First-principles data

Calculations on a Cu atom occupying a C lattice site in 4H-SiC [P6₃mc] (4H polytype, quasi-cubic (k) C site, neutral, 3 unpaired electrons) with r2SCAN yield a displacement of Cu from the lattice site of 0.02 Å.